Computed values

compound; system; method; remark; result
bcc W(100) roughened by a half-monolayer strip of its own atoms between two straight steps; steps about 12.7 Å apart, 80 Å² surface cell; PBEsol with spin–orbit coupling + Boltzmann transport; "the same calculation in r2SCAN missed its lab check; the bare face reconstructs in this cell"; "1 - p (0 for a specular surface) 0.750; dρ/d(1/t) per surface in the thick-film limit, averaged over transport directions 15.15 μΩ cm nm; (ρ − ρ_bulk)·t per surface of a thick film (current along [001], ∥ steps) 14.13 μΩ cm nm; per-surface coefficient of the 1/thickness term in thick-film resistivity along [010], across the steps 16.20 μΩ cm nm"
fcc Ir(100) surface with an added Ir layer whose lattice sites are randomly filled to a coverage of 0.25 ML; mean value from 2 model surfaces, 118 Å² per periodic surface cell; PBEsol + Boltzmann transport; the same calculation in r2SCAN missed its lab check; "1 - p (0 for a specular surface) 0.712; (ρ_film − ρ0)·t/2 for a thick film with two identical surfaces 5.23 μΩ cm nm"
hcp Ru(0001) with 7.9 C atoms per nm², deposited at random and annealed; mean of 2 samples, 101 Å² surface cell; r2SCAN + Boltzmann transport; this method missed its lab check; "1 - p (0 for a specular surface) 0.810; (ρ_film − ρ0)·t/2 for a thick film with two identical surfaces 5.79 μΩ cm nm"
CsCl-type RhAl(110) surface with an annealed, randomly deposited N coverage of 6.0 nm⁻²; mean value from 2 model surfaces, 100 Å² per periodic surface cell; r2SCAN + Boltzmann transport; "this method missed its lab check on pure metals; a wider cell would probably scatter more; some of the deposited atoms didn't stay"; "1 - p (0 for a specular surface) 0.555; dρ/d(1/t) per surface in the thick-film limit, averaged over transport directions 15.70 μΩ cm nm; surface-scattering contribution to the resistivity–thickness product per surface, thick-film limit, current along [001] 19.66 μΩ cm nm; surface-scattering contribution to the resistivity–thickness product per surface, thick-film limit, current along [1-10] 11.77 μΩ cm nm"